Calculated properties

C15 YIr2 (space group Fd-3m), +1% biaxial strain in the (001) plane, other dimensions held
functional: PET-MAD-S 1.6 (machine-learned potential)
energy relative to the unstrained cell: 4.138 meV/atom
mean in-plane stress, positive in tension: 3.623 GPa

As1 Ga6 N5 (space group P31m, No. 157)
functional: GGA-PBE
volume: 13 Å³ per atom